Within PET-OMat-S (machine-learned potential), MgZr3Pt2PdAl2 (Amm2) is found to have a shear modulus (Hill average) of 53.26 GPa, a Young's modulus (Hill average) of 140.5 GPa, a Poisson's ratio (Hill average) of 0.319, a longitudinal speed of sound in a polycrystal of 4.841 km/s, a transverse speed of sound in a polycrystal of 2.496 km/s and an elastic Debye temperature of 315.7 K.
SrNa2SiS3Se (Cm) was studied in PET-MAD-S 1.6 (machine-learned potential), where its shear modulus (Hill average) equals 19.71 GPa, its Young's modulus (Hill average) equals 48.20 GPa, its Poisson's ratio (Hill average) equals 0.223, its longitudinal speed of sound in a polycrystal equals 4.263 km/s, its transverse speed of sound in a polycrystal equals 2.546 km/s and its elastic Debye temperature equals 295.0 K.
zircon-type YPO4 was studied in GGA-PBEsol, where its shear modulus (Hill average) equals 63.94 GPa, its Young's modulus (Hill average) equals 167.5 GPa, its elastic constant C11 equals 271.4 GPa, its elastic constant C12 equals 31.39 GPa, its elastic constant C13 equals 97.74 GPa and its elastic constant C33 equals 364.2 GPa.
AgCuCdSiS4 (I-4) was studied in PET-MAD-S 1.6+D3(BJ) (machine-learned potential), where its shear modulus (Hill average) equals 20.32 GPa, its Young's modulus (Hill average) equals 55.64 GPa, its elastic constant C11 equals 91.35 GPa, its elastic constant C12 equals 66.54 GPa, its elastic constant C13 equals 61.56 GPa and its elastic constant C33 equals 80.00 GPa.
Within rVV10, GeSSe (P21/c) is found to have a shear modulus (Hill average) of 8.03 GPa, a Young's modulus (Hill average) of 20.92 GPa, a highest zone-centre vibration of the computed cell of 385.1 cm⁻¹ and a Poisson's ratio (Hill average) of 0.303.
Within GGA-PBEsol, In4Al2PAs5 (P3m1) is found to have a shear modulus (Hill average) of 29.90 GPa, a Young's modulus (Hill average) of 77.31 GPa, an elastic constant C11 of 104.8 GPa, an elastic constant C12 of 44.87 GPa and an elastic constant C13 of 33.67 GPa.
Within MEAM (force field), MnFeCo2Ni8 (Fmm2) is found to have a shear modulus (Hill average) of 81.24 GPa, a Young's modulus (Hill average) of 213.2 GPa, a highest zone-centre vibration of the computed cell of 310.8 cm⁻¹, an energy of mixing from FeCoNi4 and MnCoNi4 in the Pmm2 structure of 5.406 meV/atom, a Poisson's ratio (Hill average) of 0.312 and a longitudinal speed of sound in a polycrystal of 5.866 km/s.
Within PET-OMat-S (machine-learned potential), VPt5 (Cmmm) is found to have a shear modulus (Hill average) of 78.69 GPa, a Young's modulus (Hill average) of 212.2 GPa, a Poisson's ratio (Hill average) of 0.349, a longitudinal speed of sound in a polycrystal of 4.253 km/s, a transverse speed of sound in a polycrystal of 2.050 km/s and an elastic Debye temperature of 277.1 K.
Mg3Cu2Se5 (R-3m) was studied in MACE-MPA-0 (machine-learned potential), where its shear modulus (Hill average) equals 17.10 GPa, its Young's modulus (Hill average) equals 47.26 GPa, its elastic constant C11 equals 95.19 GPa, its elastic constant C12 equals 59.57 GPa, its elastic constant C13 equals 48.13 GPa and its elastic constant C33 equals 100.8 GPa.
ordered TaW0.5Mo0.5 (P4mm) was studied in PET-MAD-S 1.6 (machine-learned potential), where its shear modulus (Hill average) equals 79.32 GPa, its Young's modulus (Hill average) equals 207.1 GPa, its elastic constant C11 equals 279.8 GPa, its elastic constant C12 equals 125.3 GPa, its elastic constant C13 equals 132.1 GPa and its elastic constant C33 equals 257.3 GPa.
Within PET-OMAD-S (machine-learned potential), PdPtSi (F-43m) is found to have a shear modulus (Hill average) of 40.63 GPa, a Young's modulus (Hill average) of 114.0 GPa, an elastic constant C11 of 242.6 GPa, an elastic constant C12 of 173.3 GPa, an elastic constant C44 of 45.21 GPa and a Poisson's ratio (Hill average) of 0.403.
In2Al2AsBi3 (P3m1) was studied in PET-MAD-S 1.6+D3(BJ) (machine-learned potential), where its shear modulus (Hill average) equals 21.66 GPa, its Young's modulus (Hill average) equals 56.13 GPa, its elastic constant C11 equals 76.41 GPa, its elastic constant C12 equals 33.83 GPa, its elastic constant C13 equals 24.77 GPa and its elastic constant C33 equals 93.31 GPa.
Hf2WTiSi4 (Pmm2) was studied in MACE-MPA-0 (machine-learned potential) (remark: doubtful: it relaxed to a cell whose proportions differ from the given one's by over 8%), where its shear modulus (Hill average) equals 48.20 GPa, its Young's modulus (Hill average) equals 129.0 GPa, its Poisson's ratio (Hill average) equals 0.339, its longitudinal speed of sound in a polycrystal equals 4.733 km/s, its transverse speed of sound in a polycrystal equals 2.339 km/s and its elastic Debye temperature equals 307.0 K.
LaYRu2Co2B4 (C222) was studied in SevenNet-l3i5 (machine-learned potential), where its shear modulus (Hill average) equals 45.02 GPa, its Young's modulus (Hill average) equals 120.5 GPa, its highest zone-centre vibration of the computed cell equals 597.8 cm⁻¹, its energy of mixing from LaRuCoB2 and YRuCoB2 in the I-4m2 structure equals 12.80 meV/atom, its Poisson's ratio (Hill average) equals 0.338 and its longitudinal speed of sound in a polycrystal equals 5.080 km/s.
Within r²SCAN, tetragonal SiS2 (I-42d) is found to have a shear modulus (Hill average) of 22.14 GPa, a Young's modulus (Hill average) of 53.45 GPa, an elastic constant C11 of 59.80 GPa, an elastic constant C12 of -2.35 GPa, an elastic constant C13 of 29.65 GPa and an elastic constant C33 of 55.79 GPa.
TiNbMo3Al (Amm2) was studied in PET-MAD-S 1.6 (machine-learned potential) (remark: doubtful: the cell is unstable against strain in DFT), where its shear modulus (Hill average) equals 53.58 GPa, its Young's modulus (Hill average) equals 144.5 GPa, its Poisson's ratio (Hill average) equals 0.349, its longitudinal speed of sound in a polycrystal equals 5.386 km/s, its transverse speed of sound in a polycrystal equals 2.596 km/s and its elastic Debye temperature equals 345.8 K.
Within PET-OMat-S (machine-learned potential), MgAg2SiS4 (P-42m) is found to have a shear modulus (Hill average) of 19.06 GPa, a Young's modulus (Hill average) of 51.50 GPa, an elastic constant C11 of 75.02 GPa, an elastic constant C12 of 48.54 GPa, an elastic constant C13 of 47.77 GPa and an elastic constant C33 of 79.43 GPa.
Ga6P3As2Sb (P3m1) was studied in PET-MAD-S 1.6 (machine-learned potential), where its shear modulus (Hill average) equals 41.97 GPa, its Young's modulus (Hill average) equals 104.3 GPa, its elastic constant C11 equals 126.3 GPa, its elastic constant C12 equals 43.75 GPa, its elastic constant C13 equals 28.55 GPa and its elastic constant C33 equals 154.6 GPa.
Cu2CdSnS2Se2 (Fmm2) was studied in GGA-PBEsol, where its shear modulus (Hill average) equals 23.17 GPa, its Young's modulus (Hill average) equals 62.46 GPa, its Poisson's ratio (Hill average) equals 0.348, its longitudinal speed of sound in a polycrystal equals 4.285 km/s, its transverse speed of sound in a polycrystal equals 2.070 km/s and its elastic Debye temperature equals 246.2 K.
Within SevenNet-l3i5+D3(BJ) (machine-learned potential), CaIn2O4 (Cmcm) is found to have a shear modulus (Hill average) of 61.21 GPa, a Young's modulus (Hill average) of 159.6 GPa, a Poisson's ratio (Hill average) of 0.303, a longitudinal speed of sound in a polycrystal of 5.932 km/s, a transverse speed of sound in a polycrystal of 3.151 km/s and an elastic Debye temperature of 447.7 K.
Within SevenNet-l3i5 (machine-learned potential), ZnPtH6 (R-3) is found to have a shear modulus (Hill average) of 15.70 GPa, a Young's modulus (Hill average) of 40.53 GPa, an elastic constant C11 of 49.46 GPa, an elastic constant C12 of 13.93 GPa, an elastic constant C13 of 27.97 GPa and an elastic constant C33 of 60.79 GPa.
Within PET-OMat-S (machine-learned potential), Ti5Nb (P6/mmm) is found to have a shear modulus (Hill average) of 35.84 GPa, a Young's modulus (Hill average) of 97.60 GPa, an elastic constant C11 of 182.9 GPa, an elastic constant C12 of 103.3 GPa, an elastic constant C13 of 64.89 GPa and an elastic constant C33 of 226.9 GPa.
Within SevenNet-0+D3(BJ) (machine-learned potential), HfPdGe (F-43m) is found to have a shear modulus (Hill average) of 18.20 GPa, a Young's modulus (Hill average) of 52.35 GPa, an elastic constant C11 of 157.8 GPa, an elastic constant C12 of 133.6 GPa, an elastic constant C44 of 23.89 GPa and a Poisson's ratio (Hill average) of 0.438.
Within MACE-MPA-0 (machine-learned potential), Sc3PtO (Pm-3m) is found to have a shear modulus (Hill average) of 51.86 GPa, a Young's modulus (Hill average) of 135.1 GPa, an elastic constant C11 of 165.9 GPa, an elastic constant C12 of 87.89 GPa, an elastic constant C44 of 62.74 GPa and a Poisson's ratio (Hill average) of 0.302.
Within MACE-MPA-0 (machine-learned potential), Ga3AlSb3As (Cm) is found to have a shear modulus (Hill average) of 26.88 GPa, a Young's modulus (Hill average) of 68.58 GPa, a highest zone-centre vibration of the computed cell of 302.5 cm⁻¹, a Poisson's ratio (Hill average) of 0.276, a Vickers hardness (empirical estimate) of 4.058 GPa and a longitudinal speed of sound in a polycrystal of 4.174 km/s.
Fe6GaGe (P4/mmm) was studied in MACE-MPA-0 (machine-learned potential), where its shear modulus (Hill average) equals 55.63 GPa, its Young's modulus (Hill average) equals 149.4 GPa, its elastic constant C11 equals 188.2 GPa, its elastic constant C12 equals 144.0 GPa, its elastic constant C13 equals 145.3 GPa and its elastic constant C33 equals 182.8 GPa.
Within MACE-MPA-0 (machine-learned potential), Mg4PdAg (P4/mmm) (remark: doubtful: it relaxed to a cell whose proportions differ from the given one's by over 8%) is found to have a shear modulus (Hill average) of 22.39 GPa, a Young's modulus (Hill average) of 58.78 GPa, an elastic constant C11 of 67.64 GPa, an elastic constant C12 of 52.75 GPa, an elastic constant C13 of 46.59 GPa and an elastic constant C33 of 53.45 GPa.
Within SevenNet-0 (machine-learned potential), Gd3Na2InS6 (C2/m) is found to have a shear modulus (Hill average) of 22.61 GPa, a Young's modulus (Hill average) of 57.74 GPa, a Poisson's ratio (Hill average) of 0.277, a longitudinal speed of sound in a polycrystal of 3.973 km/s, a transverse speed of sound in a polycrystal of 2.208 km/s and an elastic Debye temperature of 251.7 K.
Zr3Se2SH3Cl3 (Cm) was studied in rVV10, where its shear modulus (Hill average) equals 24.76 GPa, its Young's modulus (Hill average) equals 62.57 GPa, its highest zone-centre vibration of the computed cell equals 1287 cm⁻¹, its energy of mixing from ZrSHCl and ZrSeHCl in the R3m structure equals 0.352 meV/atom and its Poisson's ratio (Hill average) equals 0.263.
Ti5AlMo3Ni3 (Cmm2) was studied in EAM (force field), where its shear modulus (Hill average) equals 53.17 GPa, its Young's modulus (Hill average) equals 140.2 GPa, its highest zone-centre vibration of the computed cell equals 281.4 cm⁻¹, its Poisson's ratio (Hill average) equals 0.319, its longitudinal speed of sound in a polycrystal equals 5.534 km/s and its transverse speed of sound in a polycrystal equals 2.856 km/s.
Rb2CaCdF6 (Fm-3m) was studied in GGA-PBEsol, where its shear modulus (Hill average) equals 25.46 GPa, its Young's modulus (Hill average) equals 66.51 GPa, its elastic constant C11 equals 112.9 GPa, its elastic constant C12 equals 29.25 GPa and its elastic constant C44 equals 18.06 GPa.
TaVIr10 (C2/m) was studied in PET-OMat-S (machine-learned potential), where its shear modulus (Hill average) equals 193.2 GPa, its Young's modulus (Hill average) equals 483.3 GPa, its highest zone-centre vibration of the computed cell equals 226.0 cm⁻¹, its energy of mixing from VIr5 and TaIr5 in the Cmmm structure equals 8.020 meV/atom, its Poisson's ratio (Hill average) equals 0.251 and its longitudinal speed of sound in a polycrystal equals 5.339 km/s.